CsCl-type SiRu (Pm-3m)
functional: PET-OMat-S (machine-learned potential)
atomic volume: 12.7 A^3/atom